Compound, Space group, Method, Volume [Å³/atom]
Zr2Ti, No. 63, DFT (r2SCAN), 21.5